| Compound | Symmetry | Theory | Remark | Highest phonon wavenumber at q = 0 (without LO–TO splitting) [cm⁻¹] |
|---|---|---|---|---|
| AgSbTe2 | Pnma | DFT (PBEsol) | without LO-TO splitting | 168 |
| Na2HgS2 | I4/mmm | BEEF-vdW | without LO-TO splitting | 344 |